compound	space group	theory	result
TmFe4Ge2	Pnnm, orthorhombic	r2SCAN meta-GGA	5d orbital population per Tm atom (occupied states) 2.4; DOS-weighted average of E − EF over occupied Tm 5d states -2.68 eV; 3d orbital population per Fe atom (occupied states) 6.8; DOS-weighted average of E − EF over occupied Fe 3d states -2.46 eV; 4s orbital population per Ge atom (occupied states) 1.4; DOS-weighted average of E − EF over occupied Ge 4s states -9.49 eV
ZrNb2Sb	Cmcm, orthorhombic	r2SCAN meta-GGA	5p orbital population per Sb atom (occupied states) 3.5; DOS-weighted average of E − EF over occupied Sb 5p states -3.97 eV
GdAlCO	R-3m, rhombohedral	r2SCAN meta-GGA	2p orbital population per C atom (occupied states) 3.6; band center ε_2p − E_VBM of occupied C states -2.16 eV; 2p orbital population per O atom (occupied states) 4.9; band center ε_2p − E_VBM of occupied O states -5.48 eV
titanium	P63/mmc, hexagonal	r2SCAN meta-GGA	3d orbital population per Ti atom (occupied states) 2.9; DOS-weighted average of E − EF over occupied Ti 3d states -1.30 eV
La2Ni5Al5	Pm, monoclinic	r2SCAN meta-GGA	5d orbital population per La atom (occupied states) 2.4; DOS-weighted average of E − EF over occupied La 5d states -2.67 eV; 4f orbital population per La atom (occupied states) 0.2; DOS-weighted average of E − EF over occupied La 4f states -1.89 eV; 3d orbital population per Ni atom (occupied states) 8.9; DOS-weighted average of E − EF over occupied Ni 3d states -1.98 eV
FeH10C8O12	P-1, triclinic	r2SCAN+U+rVV10	2p orbital population per O atom (occupied states) 4.8; band center ε_2p − E_VBM of occupied O states -5.54 eV
Ca2Mn(PO4)2·2H2O	P-1, triclinic	r2SCAN+U	3d orbital population per Mn atom (occupied states) 5.2; band center ε_3d − E_VBM of occupied Mn states -1.99 eV; 1s orbital population per H atom (occupied states) 0.4; band center ε_1s − E_VBM of occupied H states -8.13 eV; 3p orbital population per P atom (occupied states) 1.0; band center ε_3p − E_VBM of occupied P states -5.77 eV
C6H14Ge3N2O6	P21212, orthorhombic	r2SCAN+rVV10	2p orbital population per N atom (occupied states) 4.0; band center ε_2p − E_VBM of occupied N states -5.41 eV; 1s orbital population per H atom (occupied states) 0.6; band center ε_1s − E_VBM of occupied H states -5.53 eV; 4s orbital population per Ge atom (occupied states) 0.6; band center ε_4s − E_VBM of occupied Ge states -7.31 eV
LaY2Cu3	P4/mmm, tetragonal	r2SCAN meta-GGA	5d orbital population per La atom (occupied states) 2.5; DOS-weighted average of E − EF over occupied La 5d states -1.83 eV; 4f orbital population per La atom (occupied states) 0.2; DOS-weighted average of E − EF over occupied La 4f states -1.40 eV; 4d orbital population per Y atom (occupied states) 2.2; DOS-weighted average of E − EF over occupied Y 4d states -1.99 eV
VPdAu6	P4/mmm, tetragonal	r2SCAN meta-GGA	3d orbital population per V atom (occupied states) 3.8; DOS-weighted average of E − EF over occupied V 3d states -1.27 eV; 4d orbital population per Pd atom (occupied states) 9.5; DOS-weighted average of E − EF over occupied Pd 4d states -2.02 eV; 5d orbital population per Au atom (occupied states) 9.7; DOS-weighted average of E − EF over occupied Au 5d states -4.44 eV
Ca3LaNi2	C2/m, monoclinic	r2SCAN+rVV10	5d orbital population per La atom (occupied states) 2.7; DOS-weighted average of E − EF over occupied La 5d states -1.52 eV; 4f orbital population per La atom (occupied states) 0.2; DOS-weighted average of E − EF over occupied La 4f states -1.51 eV; 3d orbital population per Ni atom (occupied states) 9.0; DOS-weighted average of E − EF over occupied Ni 3d states -1.78 eV
Sr2Sn2Bi	Cmmm	r2SCAN+rVV10	5s orbital population per Sn atom (occupied states) 1.5; DOS-weighted average of E − EF over occupied Sn 5s states -7.47 eV; 5p orbital population per Sn atom (occupied states) 3.2; DOS-weighted average of E − EF over occupied Sn 5p states -2.45 eV; 6s orbital population per Bi atom (occupied states) 1.9; DOS-weighted average of E − EF over occupied Bi 6s states -10.71 eV